First-principles data

compound; symmetry; case; method; remark; surface energy [J/m2]
orthorhombic V5Ru6Si; Cmmm, #65; (010) face, 12.7 Å thick; DFT (r2SCAN); -; 2.72
cubic Nb3Al2C; P4_132, #213; (001) face, 3.5 Å thick; DFT-PBEsol; -; 2.84
HfSnO4; P2/c; (001) surface, 10.5 Å film; HISS; doubtful: it includes the strain energy of another functional's geometry; 1.72
AlNbO4; P21212; (010) surface, 4.9 Å film; SevenNet-l3i5 (machine-learned potential); -; 0.83
SrCuSeF; P4/nmm; (100) surface, 8.0 Å film; DFT (LDA); doubtful: it includes the strain energy of another functional's geometry; 0.66
cubic HfPdCuIn; F-43m, #216; (110) face, 11.3 Å thick; DFT (r2SCAN); -; 1.61
CoCu2Al; C2/m; (010) surface, 6.7 Å film; hybrid DFT (HSE06); doubtful: it includes the strain energy of another functional's geometry; 1.62
cubic NbGe; P2_13, #198; (001) face, 15.3 Å thick; HISS; doubtful: it includes the strain energy of another functional's geometry; 1.98
InAl8; I4/mmm; (001) surface, 6.0 Å film; DFT (r2SCAN); -; 0.93
Co2ZnGe; P4/mmm; (110) surface, 4.0 Å film; HISS; doubtful: it includes the strain energy of another functional's geometry; -0.17
tetragonal Ti4Nb3; I4/mmm, #139; (110) face, 4.6 Å thick; DFT (r2SCAN); -; 1.99
tetragonal CaCuSn; P4/nmm, #129; (100) face, 11.1 Å thick; DFT (r2SCAN); -; 0.85
monoclinic strontium selenite; P2_1/m, #11; (001) face, 6.2 Å thick; DFT-PBEsol; -; 0.27
orthorhombic ordered Mg0.2Zn0.8O; Immm, #71; (010) face, 4.3 Å thick; DFT (r2SCAN); -; 0.89
tetragonal Li2TlAsS4; I-42m, #121; (100) face, 6.6 Å thick; DFT-PBEsol; -; 0.29
Ca2GaSi; Amm2; (010) surface, 6.6 Å film; DFT-PBEsol; -; 1.04
tetragonal Rh4CoAl5; P4/mmm, #123; (110) face, 8.3 Å thick; hybrid DFT (HSE06); doubtful: it includes the strain energy of another functional's geometry; 2.11
orthorhombic Ba2CdSb2; Cmc2_1, #36; (100) face, 7.3 Å thick; hybrid DFT (HSE06); -; 0.66
rhombohedral ordered Cd0.8Zn0.2S; R3m, #160; (11-20) face, 8.1 Å thick; hybrid DFT (HSE06); -; 0.37
cubic FrRbMnF6; F-43m, #216; (110) face, 12.5 Å thick; hybrid DFT (HSE06); -; 0.12
orthorhombic Zr2TiGeO8; Imm2, #44; (010) face, 9.9 Å thick; hybrid DFT (HSE06); -; 0.78
SrAg2Te2; P-3m1; (10-11) surface, 10.6 Å film; DFT (LDA); doubtful: it includes the strain energy of another functional's geometry; 0.32
hexagonal FeIrGa; P-62m, #189; (10-10) face, 10.3 Å thick; DFT (r2SCAN); -; 2.00
hexagonal Ta2RuN3; P-62m, #189; (10-10) face, 4.4 Å thick; r²SCAN+SOC; -; 3.34